Calculated properties

PBE predicts that Sn2BiTaO6 (space group Pmm2) (remark: doubtful) has a m_h* (harmonic average over directions) of 0.831 m_e. PBEsol gives Ag2TaNbO6 (space group R-3) (+2% uniaxial strain along [0001]) (remark: doubtful) a m_h* (harmonic average over directions) of 1.534 m_e. PBE+D3(BJ) gives InGaO3 (space group R3c) (+4.5% uniaxial strain along [0001]) (remark: doubtful) a m_h* (harmonic average over directions) of 1.435 m_e. PBE predicts that Y3Sc2GaN6 (space group P3m1) has a m_h* (harmonic average over directions) of 0.571 m_e. revTPSS predicts that LaFeO3 (space group R3m) (remark: doubtful) has a m_h* (harmonic average over directions) of 0.698 m_e. r2SCAN gives ordered ZnSe0.25Te0.75 (space group I-42m) a m_h* (harmonic average over directions) of 0.239 m_e. r2SCAN+D3(BJ) predicts that beta-Hg2MoO4 (+0.8% uniaxial strain along [001]) has a m_h* (harmonic average over directions) of 0.858 m_e, a ΔE vs. the undeformed cell of 0.072 meV per atom and an applied uniaxial stress (σ > 0 for tension) of 0.171 GPa. r2SCAN predicts that LaScO3 (space group P3m1) has a m_h* (harmonic average over directions) of 2.034 m_e. WC gives rutile SnO2 (space group P42/mnm) (+1.5% biaxial strain in the (110) plane) a m_h* (harmonic average over directions) of 1.331 m_e. RPBE predicts that thenardite (Na2SO4) (+1.5% biaxial strain in the (001) plane) (remark: doubtful) has a m_h* (harmonic average over directions) of 6.088 m_e. rSCAN gives a two-dimensional structure of ordered Sn0.25Ge0.75Se (-0.8% biaxial strain in its plane) (remark: doubtful: it relaxed to a cell whose proportions differ from the given one's by over 8%) a m_h* (harmonic average over directions) of 0.287 m_e, a ΔE vs. the undeformed cell of 1.038 meV per atom and an avg. in-plane σ_2D (tension > 0) of -0.394 N/m. PBEsol gives Mg2Cd2SSeTe2 (space group Pmm2) a m_h* (harmonic average over directions) of 0.294 m_e. LAK predicts that GeSb2S4 (space group R3m) (+0.5% uniaxial strain along [0001]) has a m_h* (harmonic average over directions) of 0.641 m_e. PBE predicts that Cs3RbClI3 (space group R-3m) has a m_h* (harmonic average over directions) of 0.792 m_e. revPBE gives GaSc2In2N5 (space group R3m) (remark: doubtful) a m_h* (harmonic average over directions) of 0.698 m_e. GLLB-SC predicts that Ga2AlN3 (space group P3m1) has a m_h* (harmonic average over directions) of 0.651 m_e. PW91 gives ordered Ge0.5Si0.5O2 (space group C2) (at 4 GPa) (remark: doubtful) a m_h* (harmonic average over directions) of 3.456 m_e. r2SCAN predicts that Mg2Cd2CaZnSe6 (space group Cm) has a m_h* (harmonic average over directions) of 0.584 m_e. PBE predicts that Cd2Zn6S5Se3 (space group P3m1) (+1.5% biaxial strain in the (11-20) plane) has a m_h* (harmonic average over directions) of 0.373 m_e. vdW-DF gives ScCu3Se3 (space group R-3) a m_h* (harmonic average over directions) of 0.329 m_e. PBE predicts that KCuBrI (space group R3m) (at 1.5 GPa) (remark: doubtful) has a m_h* (harmonic average over directions) of 0.840 m_e. PBEsol predicts that Zn2SnGeO6 (space group R3) has a m_h* (harmonic average over directions) of 2.615 m_e. LDA gives Ga5AlP5As (space group Cm) (+1% biaxial strain in the (001) plane, other dimensions held) a m_h* (harmonic average over directions) of 0.227 m_e, a ΔE vs. the undeformed cell of 2.289 meV per atom and an average in-plane normal stress (+ tensile, − compressive) of 1.901 GPa. LDA gives Ca2AsCl (space group P3m1) (remark: doubtful) a m_h* (harmonic average over directions) of 1.000 m_e. PW91 gives CuPt-ordered InAlP2 (space group R3m) (-1.2% biaxial strain in the (0001) plane) a m_h* (harmonic average over directions) of 0.274 m_e. PBE+D3 gives KO3Br (space group R3m) (-3% biaxial strain in the (0001) plane, other dimensions held) a m_h* (harmonic average over directions) of 1.245 m_e, a ΔE vs. the undeformed cell of 7.452 meV per atom and an average in-plane normal stress (+ tensile, − compressive) of -2.231 GPa. r2SCAN predicts that TiSnSi2O8 (space group Pmmm) has a m_h* (harmonic average over directions) of 1.640 m_e. PBEsol predicts that CdHgZn3S5 (space group R3m) (+1.6% biaxial strain in the (0001) plane) has a m_h* (harmonic average over directions) of 0.321 m_e, a ΔE vs. the undeformed cell of 3.676 meV per atom and an average in-plane normal stress (+ tensile, − compressive) of 1.805 GPa. PBE predicts that ordered In1.5Al0.5O3 (space group R3) (-2.4% biaxial strain in the (10-10) plane) (remark: doubtful) has a m_h* (harmonic average over directions) of 2.049 m_e. LDA gives WSSe (space group P-6m2) (-1% biaxial strain in the (0001) plane) a m_h* (harmonic average over directions) of 0.763 m_e. PBEsol predicts that Sc2Al3BN6 (space group Cm) has a m_h* (harmonic average over directions) of 3.994 m_e. PBE gives BaPbHf2O6 (space group I-42m) (remark: doubtful) a m_h* (harmonic average over directions) of 2.165 m_e.